formula & system & theory & remark & IR band strength gained per cell, quoted for a single line with the same peak height [km/mol] \\
\hline
amorphous SiO2 with a surface OH density of 4.1 nm⁻² & gain peak (mostly the Si-H stretch of SiH3 bonded to O; the highest in wavenumber of 3 such) in the infrared difference spectrum (after less before, reacting groups only, field normal to the surface, 20 cm-1 line width) of the step O-H* + SiH3(NiPr2) → O-SiH3* + HNiPr2, in-plane cell area of 1.5 nm² & r2SCAN+rVV10 & not checked against measurements; one small patch, and a learned potential made the glass; the product may have lower forms & 59 \\
bare Si(001)-2×1 & gain peak (mostly the antisymmetric deformation of CH3 bonded to Si) in the infrared difference spectrum (after less before, reacting groups only, field normal to the surface, 20 cm-1 line width) of the step SiH3CH3(g) → SiH2CH3* + H* (at the two atoms of one dimer (bare Si and bare Si)), in-plane cell area of 2.4 nm² & r2SCAN+rVV10 & not checked against measurements; this method's intensities are noisy on Si and Ge, and weak ones by twofold or more; the product may have lower forms & 3.5 \\